Computed values

Compound & Space group & Case & Functional & Remark & Result \\
\hline
4H-carborundum & - & carbon-carbon pair ($\mathrm{C_{i}}$–$\mathrm{C_{Si}}$), 4H polytype, charge +1, spin 1/2, on the quasi-cubic site of Si, about Cs symmetry, nucleus: Si with 4 C at 1.86 to 1.89 Å, 2.6 Å from the atom with the most spin, mean of 2 alike & HSE06 & - & N↑ − N↓ in the atom's Voronoi cell 0.027 electrons; s contribution to the site's PAW-sphere spin magnetisation 0.005 electrons; site-projected net spin of p character (PAW sphere) 0.006 electrons; integrated d spin density inside the atomic PAW sphere 0.005 electrons \\
intermediate of the gas-phase reaction CoCp(CO)2 + Si(OH)(OSiH3)3 → Co(OH)(CO)2 + Si(OSiH3)3(cyclo[CHCHCHCHCH]) & - & singlet, with both the old and the new bonds, off the path; second reactant: a molecular model of a lone silanol; surface modeled: silica & ωB97M-V//ωB97X-D3(BJ) & not checked against measurements & 298 K enthalpy referenced to the isolated reactants 179.3 kJ/mol \\
amorphous gallium zinc oxide with an atomic Ga:Zn ratio of 1:2 & - & O atom (bonded to 3 Ga; 2.60 Å from the defect) at an O vacancy (charge 0; the missing O was bonded to 1 Ga and 2 Zn; nearest metals Ga at 1.5 Å, Zn at 1.5 Å, Zn at 2.1 Å, Ga at 3.2 Å and Zn at 3.4 Å) & r2SCAN & not checked against measurements; a learned potential made the glass; with the core hole its sign may differ & initial-state ΔBE(O 1s) vs. the O mean in the defect-free film 0.67 eV; initial-state O 1s core-level binding energy shift relative to the same atom in the defect-free structure 0.00 eV \\
β-gallium sesquioxide & - & hydrogen-sulfur pair ($\mathrm{H_{i}}$–$\mathrm{S_{O}}$), 3-coordinate O site, mean O–Ga bond length 1.91 Å, spin-only moments 0 μB (charge +3) and 1 μB (charge +2) & HSE06 & a lower electronic state was found; one charge is never the lowest (negative U); the pair isn't bound at some charges; one vibration describes it poorly; the host also self-traps holes; such barriers missed their lab check, and real ones can be far lower & ΔE$_b$ for hole capture, q = +2 (classical, from potential energy curves along the configuration coordinate) 0.27 eV \\
hexagonal gallium mononitride & - & indium-fluorine pair ($\mathrm{In_{Ga}}$–$\mathrm{F_{N}}$), charge +1, spin 1/2, about Cs symmetry, nucleus: F with 3 Ga at 2.06 to 2.10 Å, part of the defect, 2.56 Å from the atom with the most spin & HSE06 & this charge is never the stable one; in a test radical the isotropic part was over 25% off the all-electron value & smallest-magnitude principal value of the ¹⁹F hyperfine tensor 1475 MHz; principal value of A(¹⁹F) with the second-largest magnitude 1478 MHz; principal value of A(¹⁹F) with the largest magnitude 1806 MHz; core contribution to the ¹⁹F Fermi-contact hyperfine coupling -38.1 MHz \\
amorphous indium gallium oxide with an atomic In:Ga ratio of 1:1 & - & O atom (bonded to 4 In; 3.15 Å from the defect) at an O vacancy (charge 0; the missing O was bonded to 2 In and 1 Ga; nearest metals Ga at 1.6 Å, In at 2.0 Å, In at 2.3 Å, In at 3.6 Å and In at 3.7 Å) & LAK on r²SCAN geometries & such values missed their lab check; a learned potential made the glass & ¹⁷O NMR quadrupolar coupling parameter C_Q -1.56 MHz \\
iridium monosilicide & Pnma, #62 & cobalt-for-silicon substitution & RPBE on r²SCAN geometries & not checked against measurements & Co impurity formation energy, referenced to bulk Co and bulk Si 2.78 eV \\
(2×2)-O/Ru(0001), 0.25 ML in hcp hollow sites & - & band of the symmetric C-H stretch of CH3 bonded to C (one mode per cell) at the reacting site after the step ZnEt2 → ZnEt* + Et*, lateral cell size 1.0 nm² & PBEsol & not checked against measurements; the product may have lower forms & surface-normal component of the infrared intensity per cell 15 km/mol \\
amorphous Al$_2$O$_3$ surface at a coverage of 7.2 OH per nm² & - & O atom (in H2O; bonded to 2 H, and to Al of the surface; donating 2 H bonds to O) of reacted OH (turned into H2O (with H from the slab, on Al)), adsorbed at an areal density of 0.90/nm² & HSE06 ΔSCF on r²SCAN+rVV10 geometries & its lab check passed, but had no case like this; one small patch, and a learned potential made the glass; the surface is metastable, as it has a lower form; other products may be lower & O 1s BE (vs. E$_{vac}$ of the adsorbate-free surface, one-point calibration to experiment) 538.00 eV; XPS chemical shift of O 1s from the substrate component 2.01 eV \\
aluminium & Fm$\bar{3}$m, #225 & vacancy-mediated migration of potassium, replacing aluminum, with an aluminum-site vacancy as its partner & r2SCAN & this method missed its lab check on differences between solutes & intrinsic diffusion activation energy (equilibrium vacancies) 0.87 eV; Q at fixed vacancy concentration 0.13 eV \\
initially clean anatase TiO$_2$(001) after substitution of 7.0 O atoms per nm², each by 2 Br & - & reaction O(surface) + 2 HBr(g) → 2 Br(surface) + H2O(g), lateral cell area of 1.28 nm² & RPBE//r²SCAN+rVV10 & not checked against measurements; a rebuilt layer, which a real surface needn't reach; the starting surface has a lower form & ΔE$_r$ averaged over coverage from 0 to this value -0.45 eV; average reaction energy from 5.5 per nm² to this coverage 1.04 eV \\
reaction Rh(hfac)(CO)2* → Rh(CO)2* + hfac* on Rh(211) precovered with 10.1 H per nm² & - & 1.78 nm² cell, hfac: hexafluoroacetylacetonate & harmonic transition-state theory on r²SCAN+rVV10//rev-vdW-DF2 & the same calculation in rev-vdW-DF2 missed its lab check on clean surfaces' barriers; the barrier may be far too high, as the path may not begin at the reactant's lowest pose; DFT didn't follow the whole path; the slab's lower magnetic state isn't used; may be too fast, as any rise to the separated fragments isn't counted & log10 of the forward rate coefficient in s⁻¹ at 200 °C 1.3; log10 of the forward rate coefficient in s⁻¹ at 300 °C 3.5; log10 of the forward rate coefficient in s⁻¹ at 400 °C 5.1; log10(s$_r$) at 300 °C, with s$_r$ the reactive sticking coefficient without blocking by the layer 0.0 \\
cubic Y2O3 & Ia-3 & Ge on Y's site next to a vacancy of O, charge -1, on the Y site with 6 O at 2.25 to 2.33 Å, atom: Ge with 2 O at 1.91 to 1.92 Å and 2 Y at 3.00 to 3.01 Å, part of the defect & PBEsol ΔSCF on r²SCAN geometries & such values missed their lab check & Ge 2p binding energy minus that of germanium substituting for yttrium in charge state +1 -2.58 eV \\
F-terminated m-ZrO$_2$($\bar{1}$11) (18.0 F nm⁻²) & - & ligand transfer F* + AlCl(CH3)2 → Cl* + AlF(CH3)2, which hands Cl to a top Zr atom (originally bonded to 5 F and 3 O; already with 2 Cl in place of as many F), lateral cell area of 1.33 nm² & rev-vdW-DF2//r²SCAN+rVV10 & not checked against measurements; the ligand ends on another atom; the starting surface has a lower form; the surface is metastable, as it has a lower form & reaction energy from the most stable bound state found to the separated products 1.56 eV \\
homogeneous gas reaction in which MoBr$_4$ oxidatively adds H$_2$O to afford MoH(OH)Br$_4$ & - & - & r²SCAN-D4//ωB97X-D3(BJ) & the same calculation in ωB97M-V missed its lab check on activation energies; a lower saddle may exist & Δ‡H at 298 K (singlet PES, referenced to separated reactants) 174.4 kJ/mol \\
carbon & Fd$\bar{3}$m, #227 & nitrogen-germanium pair ($\mathrm{N_{C}}$–$\mathrm{Ge_{C}}$), charge +1, atom: Ge with 3 C at 1.76 Å and 1 N at 1.79 Å, part of the defect & PBEsol ΔSCF on r²SCAN geometries & such values missed their lab check; one k-point can split like atoms by about 0.3 eV & Ge 2p binding energy minus that of germanium substituting for carbon in charge state 0 1.71 eV \\
excess Co atom in non-crystalline Al$_3$O$_3$N & - & charge state +3, averaged over the lowest-energy site in each cell & r2SCAN & a learned potential made the glass & Bader charge of Co 1.30 e; M$_{tot}$ 3 μ_B \\
zinc blende gallium monoarsenide & F$\bar{4}$3m, #216 & vacancy-tellurium pair ($\mathrm{V_{Ga}}$–$\mathrm{Te_{As}}$), total spin moment of 1 μB in the -1 charge state and 0 μB in the -2 charge state & HISS & such values missed their lab check & vertical luminescence energy for conduction-band electron capture, initial defect charge -1 0.64 eV; vertical optical ionization energy, electron to the conduction band, initial charge state -2 1.25 eV; vertical photoluminescence energy for hole capture at charge -2 0.47 eV; vertical photoionization energy for hole emission from charge state -1 1.07 eV \\
hydroxylated monoclinic HfO2(-111), with 2.3 terminal OH, 2.3 bridging OH and 2.3 H2O per nm² & - & one impact of a neutral 25 eV Ar atom, incident along the normal, aimed at a point 0.1 Å from the highest Hf atom, on a line that passes 1.78 Å from O 1.0 Å below the top and 0.10 Å from Hf 2.1 Å below the top, slab at 0 K, at the moment of the greatest force on the projectile & r²SCAN molecular dynamics & one trajectory, not a mean & force F exerted on the projectile 71.9 eV/Å; separation between the projectile and its nearest Hf neighbour 1.58 Å; projectile depth below the topmost host atom (negative if above) 0.57 Å \\
Os & P63/mmc & Y migration by the vacancy mechanism, on Os's site, paired with a vacancy of Os & r2SCAN & - & QTAIM charge of Y in the ground-state configuration 1.55 e; Y magnetic moment in the lowest-energy configuration 0 μ_B; relaxation volume in the lowest-energy state 4.5 Å^3; closest Y-Os contact in the lowest-energy structure 2.68 Å \\
gas-phase dissociative electron attachment e⁻ + PtCpMe3 → PtMe3 + Cp⁻ & - & - & ωB97M-V//ωB97X-D3(BJ) & not checked against measurements & minimum energy thermochemically required for the reaction at 0 K 1.46 eV \\
pre-reaction complex of the gas-phase insertion IrH(PF$_3$)$_4$ + SiH$_2$ → Ir(SiH$_3$)(PF$_3$)$_4$ & - & total electron spin 0 & r²SCAN-D4//ωB97X-D3(BJ) & not checked against measurements & 298 K enthalpy referenced to the isolated reactants -76.9 kJ/mol \\
bare W(110) surface & - & Ga atom (bonded to 3 C, and to 3 W of the surface) of intact adsorbed GaEt3, adsorbed at an areal density of 0.88/nm² & PBEsol ΔSCF on r²SCAN+rVV10 geometries & not checked against measurements; at best metastable, as a reacted form is lower & ΔBE Ga 2p3/2 + φ (ref. Ga bonded to 3 C in gaseous GaEt3, φ of the adsorbate-free surface) -1.81 eV \\
near-interface N dangling bond back-bonded to two Si for Si$_3$N$_4$ on polar Al$_{0.25}$Ga$_{0.75}$N faces & - & 2.4 Å into the amorphous Si3N4 from interface 2, the N face, (000-1), of Al0.25Ga0.75N against Si3N4, total charge 0, reaction: N• + H2 → N-H + H & HISS & one path at one site in one model; not checked against measurements & reaction energy for infinitely separated reactants and products 0.23 eV \\
CH2N adsorbed on Si-terminated Mo3Si(110) precovered with 11.8 N per nm² & - & 1.35 nm² cell & rev-vdW-DF2 & this method missed its lab check on clean surfaces; the surface itself rearranges; the layer rearranges into a higher form than its reference, and a lower one may exist; the layer has a lower arrangement that the search missed; may include a further rebuilding of the surface & E$_{form}$ (ref. CH$_4$(g), NH$_3$(g), H$_2$(g)) 0.88 eV; adsorption energy relative to that on the clean surface (positive = destabilized) -0.09 eV \\
wurtzite zinc monoxide & - & sodium-copper pair ($\mathrm{Na_{Zn}}$–$\mathrm{Cu_{Zn}}$), charge 0, spin 1, about Cs symmetry, nucleus: Cu with 4 O at 1.84 to 1.93 Å, part of the defect and with the most spin & DD-PBE0 on HSE06 geometries & transition-metal guests' couplings missed their lab check; the orbital term is left out, and may be large & ⁶³Cu anisotropic hyperfine constant b (A∥ = a + 2b) -37.6 MHz \\
gaseous Ta(NH2NH)(CH3O)4 & - & - & ωB97X-D3(BJ) & - & electric dipole magnitude 2.35 D \\
amorphous SiO2 with 4.1 OH per nm² & - & band of the antisymmetric C-H stretch of CH2 bonded to C and N (one mode per cell) at the reacting site after the step O-H* + (O)2Hf(NEtMe)2* → (O)3Hf(NEtMe)* + HNEtMe (earlier: Hf(NEtMe)4 binds at O-H and loses NEtMe as HNEtMe, then the grafted group loses NEtMe as HNEtMe to another O-H), 1.5 nm² cell & r²SCAN+rVV10 & not checked against measurements; one small patch, and a learned potential made the glass; the product may have lower forms & surface-normal component of the infrared intensity per cell 12 km/mol \\
zirconium & P6$_3$/mmc, #194 & vacancy-mediated migration of scandium, replacing zirconium, with a zirconium-site vacancy as its partner & r2SCAN & - & μ(Sc) at the transition state 0 μ_B; defect relaxation volume in the saddle-point configuration -10.9 Å^3; d$_{min}$(Sc-Zr) at the TS 2.99 Å \\
a-InGaZnO$_4$ (low density, 4.75 g/cc) & - & Ga atom (bonded to 4 O; 3.42 Å from the defect) at an O vacancy (charge +2; the missing O was bonded to 1 In and 3 Zn; nearest metals Zn at 2.0 Å, Zn at 2.5 Å, In at 2.5 Å, Zn at 2.9 Å and Zn at 3.2 Å) & r2SCAN & such values missed their lab check; a learned potential made the glass; the sign means little, as η is near 1 & ⁷¹Ga quadrupolar coupling constant C_Q -18.7 MHz; asymmetry parameter η of the electric field gradient tensor 0.96 \\
diamond cubic elemental silicon & - & copper-tin pair ($\mathrm{Cu_{i}}$–$\mathrm{Sn_{Si}}$), total spin moment of 0 μB in the +1 charge state and 1 μB in the 0 charge state & HSE06 & depends on the cell's size & ΔQ (+1/0) 0.26 amu^½ Å; largest single-atom relaxation between charge states +1 and 0 0.01 Å \\
divanadium nitride & P$\bar{3}$1m, #162 & antimony-for-vanadium substitution, chemical-potential range limited by precipitation of the pure elements or by vacancies forming spontaneously, without other compounds as competing phases & optB86b-vdW on r²SCAN geometries & not checked against measurements & Sb impurity formation energy in the V-rich limit, referenced to bulk Sb 4.96 eV; Sb impurity formation energy in the N-rich limit, referenced to bulk Sb 3.31 eV \\